Relaxed structures from a DFT study of interstitial H near the interface of amorphous ZrO2 on amorphous Al2O3

They can include metastable forms and reference structures, such as a clean host or a free molecule. Learned potentials proposed many of the starting structures, and made any amorphous part.

A periodic cell (Al52HO158Zr40, charge -1), relaxed in r2SCAN:
251
Lattice="11 0 0 0 11 0 0 0 23.5601" pbc="T T T"
Zr 1.177 9.457 0.043
O 0.708 4.495 0.132
Al 3.331 7.114 0.076
Zr 0.029 6.547 0.197
Zr 4.598 2.225 0.42
O 9.608 3.071 0.514
O 3.739 5.385 0.546
O 7.107 7.24 0.487
O 2.314 0.129 0.563
Zr 8.1 1.803 0.837
Zr 4.49 9.968 1.039
O 10.078 8.249 1.067
Zr 8.052 8.883 1.071
O 1.685 7.606 1.216
O 8.531 10.943 1.445
O 4.393 7.725 1.451
O 7.426 4.965 1.597
O 0.857 1.925 1.691
O 6.309 9.768 1.77
Zr 5.334 5.762 1.919
O 4.382 1.048 1.987
O 4.97 3.651 2.012
O 10.195 5.793 2.103
Zr 10.998 3.777 2.168
O 6.968 1.646 2.634
O 0.81 9.77 2.571
O 3.385 9.869 2.725
Zr 2.018 0.503 2.766
O 1.614 4.324 3.067
Zr 10.685 8.141 3.066
O 8.51 8.958 3.136
Zr 2.939 7.942 3.209
Zr 8.317 5.347 3.386
O 3.924 6.143 3.398
O 6.667 6.702 3.373
Zr 7.405 10.773 3.418
Zr 5.141 2.368 3.594
O 9.481 3.573 3.578
O 1.238 7.035 3.892
O 3.271 1.55 4.103
O 9.029 0.714 4.248
O 6.939 3.949 4.227
O 9.391 6.964 4.401
O 0.938 0.777 4.498
O 6.059 9.582 4.473
Zr 2.633 5.018 4.605
O 4.378 3.905 4.702
Zr 7.46 7.945 4.885
Zr 8.319 2.505 5.027
O 10.91 8.963 5.036
O 3.41 8.4 5.138
O 6.431 1.48 5.189
Zr 10.397 10.836 5.549
O 1.793 3.411 5.648
O 7.502 5.994 5.737
O 8.485 9.626 5.692
Zr 2.325 1.422 5.96
Zr 5.806 4.757 5.982
Zr 10.865 7.146 6.076
Zr 4.75 9.449 6.135
O 1.567 5.93 6.175
O 4.135 0.419 6.296
O 10.02 1.987 6.299
O 10.156 5.162 6.296
O 4.137 5.921 6.453
O 7.68 3.464 6.726
O 6.476 8.318 6.67
O 1.302 10.875 6.801
O 4.832 3.269 7.197
Zr 0.712 4.128 7.213
Zr 5.746 1.431 7.409
O 1.081 8.09 7.476
O 7.778 0.813 7.634
Zr 8.465 5.25 7.554
Zr 7.793 9.699 7.592
O 9.923 10.475 7.611
Zr 2.857 6.91 7.685
O 9.367 7.315 7.676
O 1.559 2.343 7.927
O 5.808 10.377 7.934
O 6.401 5.309 7.987
O 3.741 8.754 7.974
Zr 9.543 1.622 8.262
O 9.988 3.748 8.449
Zr 0.75 9.875 8.461
O 1.522 5.456 8.556
O 3.973 1.023 8.893
Zr 5.077 4.225 9.03
O 6.168 2.43 9.218
O 4.077 6.073 9.43
O 0.011 0.763 9.539
O 8.393 9.294 9.506
Zr 4.31 10.067 9.535
O 8.577 5.595 9.594
Zr 2.238 1.786 9.784
O 3.2 3.658 9.801
O 2.192 10.434 9.841
Zr 9.472 7.456 9.917
O 8.918 2.176 10.141
O 0.056 8.729 10.068
O 5.789 8.509 10.158
O 2.284 7.425 10.308
Zr 2.105 5.348 10.503
O 0.806 3.717 10.649
Zr 9.597 4.061 10.625
O 5.835 10.969 10.691
Zr 5.625 1.909 11.112
O 5.595 4.066 11.075
O 10.661 6.077 11.096
Zr 4.48 7.286 11.082
Zr 7.282 9.625 11.197
Zr 10.185 0.854 11.472
O 3.709 1.608 11.465
O 3.688 9.135 11.467
O 8.462 7.861 11.611
Zr 1.569 8.968 11.582
O 1.288 1.443 11.773
O 8.216 0.346 11.949
O 8.247 4.474 12.156
O 3.258 5.92 12.208
O 6.178 6.582 12.213
O 10.171 2.733 12.285
Al 6.524 4.85 12.284
O 10.941 10.11 12.312
Al 0.881 3.178 12.374
Al 2.74 1.227 12.921
O 6.467 2.118 12.949
Al 10.785 6.292 12.873
O 1.145 7.466 13.035
Al 7.561 7.361 13.129
O 0.692 4.793 13.207
O 6.964 9.111 13.175
O 2.114 10.469 13.398
Al 8.109 1.35 13.525
O 2.225 2.906 13.548
O 9.12 6.329 13.693
O 4.24 0.648 13.844
Al 2.759 6.592 13.81
O 9.812 0.746 13.871
O 6.625 4.643 14.046
Al 8.411 4.565 14.135
O 3.562 8.191 14.139
Al 0.319 10.676 14.066
Al 5.618 1.538 14.42
Al 3.578 10.011 14.429
O 8.642 2.833 14.465
O 7.03 0.475 14.726
O 4.388 5.879 14.668
Al 1.532 4.072 14.844
Al 6.859 9.706 14.845
O 6.785 7.32 14.909
O 0.857 1.193 15.079
Al 10.22 2.123 15.092
O 1.956 5.814 15.249
Al 4.92 7.546 15.186
Al 5.41 4.634 15.308
O 5.189 9.494 15.437
O 10.819 9.636 15.401
O 10.831 3.83 15.479
O 5.213 2.845 15.55
O 8.233 9.179 15.822
O 8.427 5.212 15.962
O 3.032 10.748 15.954
Al 8.208 7.308 16.085
Al 2.187 1.305 16.233
O 2.38 3.168 16.174
O 9.982 7.077 16.391
O 9.635 1.224 16.503
Al 9.323 10.423 16.538
Al 10.233 5.176 16.607
Al 0.054 8.457 16.698
O 4.336 7.384 16.852
Al 2.239 6.224 16.991
O 5.857 4.896 17.058
Al 4.344 10.278 17.168
O 5.26 0.738 17.348
Al 5.484 2.407 17.313
O 1.63 7.898 17.323
O 7.229 2.832 17.52
Al 7.643 4.63 17.494
O 0.703 5.478 17.539
Al 8.501 1.651 17.75
O 7.365 7.17 17.675
O 10.334 9.704 17.816
O 8.014 10.972 17.796
O 2.49 1.518 17.936
Al 2.525 3.359 17.967
Al 5.623 7.629 18.002
O 9.556 4.328 18.082
O 3.187 5.161 18.059
O 5.569 9.356 18.209
O 2.976 10.041 18.388
O 4.397 3.15 18.578
Al 4.897 4.971 18.631
Al 2.131 8.627 18.871
Al 6.939 10.201 18.916
O 1.145 3.517 19.132
Al 0.135 5.029 19.223
O 7.598 5.096 19.232
O 9.111 2.047 19.323
O 5.309 6.577 19.35
Al 8.027 6.927 19.436
Al 10.686 10.35 19.445
Al 2.683 0.476 19.452
O 9.759 6.751 19.613
O 0.849 0.613 19.703
O 7.75 8.832 19.704
Al 8.797 3.826 19.772
O 0.634 8.908 19.767
O 1.149 6.202 20.157
O 3.048 7.915 20.169
O 6.716 0.42 20.251
Al 0.977 2.272 20.389
O 5.325 4.421 20.44
O 2.731 1.979 20.471
Al 3.959 3.194 20.584
Al 0.002 7.49 20.573
O 9.478 10.811 20.63
Al 8.255 1.278 20.726
O 10.242 4.22 20.732
O 3.814 10.638 20.702
Al 2.709 6.298 21.012
O 7.822 3.04 21.059
O 7.28 6.936 21.145
Al 5.724 6.066 21.162
O 2.967 4.504 21.348
Al 5.305 0.276 21.435
Al 7.28 8.669 21.407
Al 3.975 8.897 21.36
O 5.062 2.208 21.584
O 5.694 9.347 21.647
Al 6.361 3.452 21.854
O 4.331 6.912 21.92
H 1.512 9.989 21.866
O 0.405 2.37 22.091
O 10.984 7.988 22.27
Al 9.483 10.667 22.39
O 8.366 1.01 22.505
Al 10.324 3.841 22.55
O 6.383 5.065 22.577
O 8.395 9.294 22.615
O 1.956 6.355 22.659
O 9.397 5.476 22.945
Al 2.471 4.531 23.115
O 3.266 8.897 23.061
O 5.119 0.334 23.215
O 10.894 0.028 23.333
O 2.723 2.758 23.437
Al 1.208 1.491 23.514
O 6.543 2.718 23.525
Al 7.735 5.683 23.529

A periodic cell (Al52HO158Zr40, charge -1), relaxed in r2SCAN:
251
Lattice="11 0 0 0 11 0 0 0 23.5601" pbc="T T T"
Zr 10.962 6.475 0.131
Al 3.23 7.123 0.094
O 0.683 4.468 0.185
Zr 4.677 2.259 0.438
Zr 1.042 9.438 0.356
O 7.022 7.187 0.549
O 2.29 0.109 0.567
O 9.637 2.971 0.613
O 3.702 5.41 0.564
Zr 8.109 1.711 0.811
O 10.06 8.229 1.048
Zr 4.449 9.977 1.028
Zr 7.998 8.855 1.075
O 1.626 7.522 1.274
O 4.337 7.773 1.415
O 8.585 10.869 1.482
O 7.419 4.949 1.61
O 0.904 1.925 1.694
O 6.281 9.783 1.754
Zr 5.337 5.793 1.868
O 4.321 1.061 1.998
O 5.01 3.67 2.024
O 10.189 5.829 2.124
Zr 10.989 3.773 2.157
O 0.753 9.761 2.391
O 6.931 1.575 2.573
O 3.337 9.856 2.727
Zr 2.093 0.57 2.772
Zr 10.634 8.007 3.039
O 1.614 4.298 3.08
O 8.476 8.884 3.124
Zr 2.942 7.917 3.233
Zr 8.282 5.309 3.399
O 3.921 6.143 3.373
O 6.629 6.673 3.397
Zr 7.424 10.75 3.442
Zr 5.178 2.372 3.598
O 9.491 3.588 3.613
O 1.233 7.021 3.929
O 3.296 1.588 4.13
O 9.064 0.715 4.213
O 6.938 3.895 4.234
O 9.387 6.929 4.405
O 0.984 0.724 4.475
O 6.05 9.545 4.461
Zr 2.646 4.989 4.594
O 4.397 3.911 4.701
Zr 7.455 7.918 4.879
Zr 8.357 2.486 5.04
O 10.904 8.947 4.956
O 6.476 1.43 5.157
O 3.413 8.383 5.152
Zr 10.412 10.811 5.522
O 8.47 9.648 5.646
O 1.809 3.392 5.657
O 7.519 5.958 5.721
Zr 2.341 1.405 5.98
Zr 5.815 4.75 5.988
Zr 10.908 7.14 6.055
Zr 4.766 9.437 6.136
O 1.604 5.913 6.177
O 4.155 0.407 6.287
O 10.052 1.957 6.287
O 10.193 5.17 6.304
O 4.17 5.921 6.466
O 7.716 3.443 6.734
O 6.495 8.3 6.668
O 1.312 10.851 6.784
O 4.856 3.253 7.191
Zr 0.74 4.126 7.221
Zr 5.766 1.417 7.422
Zr 8.49 5.243 7.545
O 1.093 8.085 7.458
O 7.797 0.802 7.635
Zr 7.816 9.684 7.575
O 9.936 10.45 7.579
Zr 2.879 6.905 7.687
O 9.366 7.33 7.651
O 1.569 2.322 7.925
O 5.829 10.361 7.924
O 6.425 5.292 7.987
O 3.755 8.751 7.972
Zr 9.561 1.613 8.255
O 10.01 3.739 8.436
Zr 0.758 9.871 8.459
O 1.542 5.458 8.558
O 3.984 1.015 8.871
Zr 5.094 4.216 9.032
O 6.179 2.418 9.224
O 4.097 6.069 9.431
O 0.007 0.739 9.53
O 8.412 9.304 9.495
Zr 4.321 10.065 9.534
O 8.602 5.597 9.577
Zr 2.258 1.784 9.786
O 3.214 3.655 9.793
O 2.202 10.438 9.832
Zr 9.483 7.46 9.904
O 8.937 2.18 10.129
O 0.072 8.724 10.059
O 5.803 8.514 10.151
O 2.303 7.429 10.299
Zr 2.12 5.354 10.508
O 0.823 3.719 10.637
Zr 9.616 4.063 10.616
O 5.844 10.972 10.678
Zr 5.65 1.907 11.132
O 5.61 4.064 11.071
O 10.679 6.081 11.082
Zr 4.495 7.29 11.078
Zr 7.297 9.633 11.185
Zr 10.188 0.862 11.472
O 3.729 1.601 11.457
O 3.701 9.142 11.457
O 8.475 7.865 11.594
Zr 1.58 8.975 11.582
O 1.301 1.449 11.759
O 8.212 0.369 11.938
O 8.262 4.476 12.136
O 3.274 5.927 12.205
O 6.195 6.592 12.195
O 10.186 2.743 12.274
Al 6.544 4.86 12.271
O 10.945 10.114 12.304
Al 0.895 3.184 12.365
Al 2.751 1.236 12.916
Al 10.8 6.299 12.86
O 6.466 2.128 12.968
O 1.157 7.474 13.022
Al 7.577 7.371 13.12
O 0.713 4.803 13.191
O 6.989 9.124 13.16
O 2.12 10.477 13.378
Al 8.11 1.363 13.527
O 2.237 2.915 13.535
O 9.137 6.335 13.671
Al 2.777 6.601 13.81
O 4.237 0.667 13.858
O 9.818 0.758 13.856
O 6.647 4.677 14.03
Al 8.428 4.582 14.13
O 3.567 8.204 14.125
Al 0.323 10.686 14.063
Al 3.578 10.018 14.417
Al 5.62 1.542 14.455
O 8.653 2.848 14.454
O 7.043 0.482 14.722
O 4.402 5.91 14.662
Al 1.545 4.081 14.839
Al 6.874 9.714 14.834
O 6.799 7.347 14.896
O 0.862 1.207 15.06
Al 10.225 2.135 15.089
O 1.966 5.826 15.246
Al 4.93 7.575 15.182
Al 5.435 4.672 15.295
O 5.197 9.511 15.409
O 10.83 9.655 15.408
O 5.227 2.898 15.524
O 10.839 3.846 15.464
O 8.248 9.199 15.816
O 8.433 5.238 15.946
O 3.003 10.723 15.943
Al 8.213 7.335 16.088
Al 2.193 1.304 16.216
O 2.393 3.17 16.161
O 9.989 7.097 16.381
O 9.636 1.235 16.498
Al 10.236 5.194 16.596
Al 9.324 10.439 16.555
Al 0.058 8.474 16.702
O 4.352 7.434 16.85
O 5.873 4.931 17.045
Al 2.231 6.239 16.994
Al 4.348 10.297 17.137
O 5.232 0.786 17.199
Al 5.497 2.447 17.283
O 1.623 7.914 17.345
O 7.242 2.851 17.494
Al 7.657 4.647 17.481
O 0.701 5.49 17.533
O 7.364 7.226 17.666
Al 8.507 1.667 17.761
O 10.349 9.719 17.833
O 8.015 10.985 17.803
O 2.475 1.513 17.92
Al 2.556 3.358 17.953
O 3.196 5.184 18.046
Al 5.634 7.692 18.004
O 9.554 4.348 18.06
O 5.577 9.425 18.195
O 3.004 10.05 18.392
O 4.414 3.173 18.545
Al 4.907 5.013 18.615
Al 2.136 8.65 18.883
Al 6.946 10.242 18.948
O 1.182 3.532 19.122
Al 0.152 5.023 19.216
O 7.606 5.144 19.204
O 9.141 2.06 19.314
O 5.315 6.631 19.346
Al 2.692 0.481 19.437
Al 7.998 6.952 19.444
Al 10.677 10.39 19.458
O 9.727 6.875 19.631
O 7.667 8.832 19.73
O 0.868 0.621 19.76
Al 8.787 3.834 19.754
O 0.678 8.989 19.847
O 1.129 6.243 20.134
O 3.039 7.912 20.173
O 6.683 0.441 20.265
O 2.785 1.987 20.41
Al 1.032 2.296 20.387
O 5.262 4.484 20.422
Al 3.952 3.233 20.586
Al 0 7.541 20.584
O 9.43 10.804 20.614
O 10.25 4.284 20.68
Al 8.296 1.374 20.806
O 7.588 3.055 20.833
O 3.752 10.625 20.768
Al 2.668 6.295 21.019
Al 5.672 6.098 21.169
O 7.246 6.923 21.177
O 2.933 4.505 21.367
Al 7.223 8.655 21.426
Al 3.94 8.873 21.397
Al 5.29 0.285 21.451
O 5.008 2.255 21.645
O 5.647 9.341 21.733
H 9.461 2.345 21.789
Al 6.314 3.479 21.847
O 4.28 6.945 21.948
O 0.676 2.443 22.12
O 0.032 8.018 22.298
Al 9.413 10.588 22.352
Al 10.242 3.625 22.468
O 8.113 0.774 22.555
O 6.294 5.077 22.6
O 8.405 9.162 22.619
O 1.9 6.319 22.664
O 9.34 5.39 22.957
O 3.054 8.909 23.036
Al 2.439 4.523 23.138
O 10.944 10.933 23.116
O 5.084 0.353 23.232
Al 1.344 1.557 23.528
O 2.805 2.785 23.522
O 6.611 2.752 23.503
Al 7.687 5.651 23.527

A periodic cell (Al52HO158Zr40, charge -1), relaxed in r2SCAN:
251
Lattice="11 0 0 0 11 0 0 0 23.5601" pbc="T T T"
Al 1.223 1.672 0.039
O 0.683 4.57 0.127
Zr 10.899 6.6 0.056
Al 3.186 7.225 0.092
Zr 4.628 2.253 0.413
Zr 1.105 9.663 0.433
O 7.067 7.238 0.481
O 2.357 0.272 0.618
O 9.708 3.003 0.583
O 3.633 5.506 0.566
Zr 8.181 1.75 0.815
O 10.1 8.361 0.985
Zr 8.005 8.913 1.039
Zr 4.472 10.007 1.057
O 1.621 7.666 1.239
O 4.334 7.824 1.419
O 8.557 10.92 1.517
O 7.339 4.987 1.633
O 0.987 2.099 1.802
O 6.294 9.806 1.776
Zr 5.287 5.833 1.876
O 4.401 1.098 2.014
O 4.956 3.703 1.972
O 10.106 5.916 2.121
Zr 10.984 3.905 2.178
O 0.723 9.885 2.47
O 7.005 1.651 2.632
O 3.315 9.915 2.727
Zr 2.122 0.675 2.825
Zr 10.613 8.113 3.019
O 1.579 4.46 3.11
O 8.503 8.923 3.107
Zr 2.918 7.978 3.236
Zr 8.267 5.38 3.391
O 3.906 6.201 3.377
O 6.619 6.74 3.383
Zr 7.449 10.791 3.449
Zr 5.222 2.434 3.575
O 9.487 3.652 3.6
O 1.199 7.121 3.928
O 9.096 0.763 4.217
O 3.35 1.643 4.159
O 6.93 3.938 4.223
O 9.385 6.992 4.415
O 1.021 0.802 4.528
O 6.05 9.584 4.462
Zr 2.675 5.04 4.63
O 4.42 3.968 4.68
Zr 7.455 7.965 4.873
Zr 8.359 2.53 5.02
O 10.889 9.007 4.977
O 3.409 8.422 5.15
O 6.485 1.475 5.183
Zr 10.432 10.868 5.528
O 8.453 9.712 5.634
O 1.835 3.431 5.664
O 7.515 5.996 5.705
Zr 2.377 1.448 6.024
Zr 5.826 4.776 5.985
Zr 10.906 7.178 6.026
Zr 4.775 9.458 6.137
O 1.592 5.952 6.173
O 4.173 0.422 6.299
O 10.052 2.015 6.293
O 10.184 5.206 6.301
O 4.152 5.938 6.459
O 7.707 3.486 6.717
O 6.503 8.325 6.668
O 1.339 10.889 6.812
O 4.848 3.267 7.179
Zr 0.725 4.151 7.207
Zr 5.786 1.437 7.403
Zr 8.486 5.279 7.543
O 1.089 8.106 7.456
O 7.81 0.827 7.642
Zr 7.827 9.707 7.573
O 9.945 10.479 7.575
Zr 2.868 6.925 7.696
O 9.349 7.365 7.653
O 1.567 2.356 7.93
O 5.841 10.384 7.93
O 6.417 5.318 7.984
O 3.76 8.764 7.975
Zr 9.571 1.637 8.256
O 10.001 3.765 8.439
Zr 0.761 9.886 8.458
O 1.537 5.463 8.555
O 3.982 1.033 8.885
Zr 5.087 4.228 9.019
O 6.183 2.438 9.211
O 4.093 6.075 9.423
O 0.02 0.758 9.531
O 8.417 9.324 9.502
Zr 4.322 10.077 9.534
O 8.597 5.612 9.578
Zr 2.246 1.79 9.792
O 3.214 3.66 9.797
O 2.204 10.442 9.838
Zr 9.482 7.473 9.898
O 8.942 2.184 10.13
O 0.075 8.728 10.057
O 5.803 8.516 10.151
O 2.3 7.427 10.294
Zr 2.114 5.349 10.506
O 0.823 3.705 10.636
Zr 9.611 4.071 10.614
O 5.843 10.976 10.686
Zr 5.625 1.914 11.107
O 5.596 4.069 11.064
O 10.678 6.076 11.078
Zr 4.492 7.292 11.072
Zr 7.294 9.63 11.187
Zr 10.187 0.86 11.469
O 3.711 1.602 11.466
O 3.699 9.14 11.457
O 8.474 7.863 11.593
Zr 1.578 8.969 11.579
O 1.291 1.436 11.77
O 8.217 0.357 11.935
O 8.244 4.461 12.133
O 3.276 5.921 12.197
O 6.19 6.587 12.198
O 10.181 2.74 12.28
Al 6.527 4.855 12.269
O 10.941 10.106 12.299
Al 0.891 3.175 12.366
Al 2.739 1.215 12.922
O 6.455 2.1 12.945
Al 10.797 6.288 12.857
O 1.154 7.465 13.022
Al 7.578 7.36 13.115
O 0.722 4.798 13.178
O 6.991 9.112 13.168
O 2.112 10.453 13.388
Al 8.099 1.335 13.52
O 2.228 2.895 13.543
O 9.127 6.309 13.664
Al 2.771 6.58 13.802
O 4.229 0.636 13.853
O 9.81 0.736 13.856
O 6.625 4.636 14.026
Al 8.411 4.548 14.112
O 3.569 8.18 14.127
Al 0.314 10.661 14.059
Al 5.613 1.519 14.423
Al 3.575 9.995 14.427
O 8.63 2.815 14.455
O 7.028 0.46 14.722
O 4.399 5.876 14.664
Al 1.538 4.055 14.839
Al 6.868 9.69 14.845
O 6.793 7.322 14.892
O 0.855 1.171 15.069
Al 10.213 2.103 15.08
O 1.967 5.797 15.235
Al 4.926 7.541 15.183
Al 5.417 4.623 15.295
O 10.822 3.813 15.425
O 5.194 9.483 15.432
O 10.814 9.622 15.398
O 5.212 2.839 15.535
O 8.235 9.171 15.838
O 8.411 5.194 15.941
O 3.012 10.706 15.956
Al 8.198 7.296 16.087
Al 2.18 1.274 16.232
O 2.374 3.136 16.17
O 9.979 7.053 16.341
O 9.636 1.205 16.501
Al 10.208 5.142 16.567
Al 9.333 10.405 16.559
Al 0.047 8.426 16.678
O 4.333 7.399 16.848
O 5.862 4.87 17.045
Al 2.217 6.189 16.985
Al 4.34 10.25 17.165
O 5.226 0.729 17.307
Al 5.474 2.392 17.299
O 1.605 7.86 17.337
O 7.22 2.782 17.51
Al 7.647 4.566 17.469
O 0.693 5.398 17.475
O 7.331 7.167 17.66
Al 8.517 1.635 17.767
O 10.373 9.682 17.826
O 8.033 10.95 17.824
O 2.467 1.489 17.939
Al 2.529 3.334 17.962
O 9.531 4.227 18.023
O 3.188 5.14 18.041
Al 5.606 7.634 18.008
O 5.577 9.362 18.233
O 2.971 10.019 18.397
O 4.398 3.137 18.568
Al 4.903 4.957 18.62
Al 2.112 8.608 18.874
Al 6.97 10.168 18.949
O 1.13 3.472 19.117
Al 0.104 4.967 19.151
O 7.579 5.043 19.201
O 9.116 2.016 19.349
O 5.296 6.571 19.349
O 9.742 6.654 19.294
Al 7.999 6.872 19.399
Al 2.708 0.467 19.454
Al 10.708 10.315 19.467
O 7.776 8.786 19.717
O 0.894 0.555 19.8
Al 8.779 3.79 19.772
O 0.632 8.864 19.844
O 1.157 6.175 20.018
O 3.05 7.921 20.158
O 6.731 0.393 20.285
Al 1.004 2.26 20.401
O 5.316 4.426 20.44
Al 10.891 7.355 20.369
O 2.757 1.99 20.461
Al 3.952 3.225 20.617
O 9.503 10.784 20.629
O 10.208 4.261 20.71
O 3.787 10.624 20.74
Al 8.297 1.224 20.771
Al 2.648 6.332 20.982
O 7.829 3.007 21.084
O 7.269 6.889 21.138
Al 5.671 6.078 21.181
Al 5.306 0.251 21.447
O 2.952 4.56 21.363
Al 7.312 8.636 21.429
Al 3.981 8.863 21.384
O 5.052 2.222 21.615
O 5.703 9.325 21.656
Al 6.371 3.442 21.867
O 4.295 6.977 21.942
O 10.357 7.393 21.978
O 0.458 2.467 22.086
H 0.049 9.417 22.36
Al 9.714 10.587 22.403
O 8.511 0.963 22.527
Al 10.292 3.838 22.551
O 6.272 5.051 22.618
O 1.86 6.485 22.599
O 8.375 9.355 22.634
O 9.271 5.286 23.047
O 3.1 9.007 23.03
Al 2.437 4.608 23.122
O 5.115 0.338 23.221
O 10.958 0.327 23.479
O 6.597 2.687 23.529
O 2.755 2.851 23.452
Al 7.653 5.647 23.552
